When ScCl3 in No. 176 is calculated with GW (G₀W₀@PBE), the theoretical band gap is 5.92 eV.
We ran HSE06@PBE on Ga2AlAs3 in No. 8 and found that its theoretical band gap is 1.52 eV.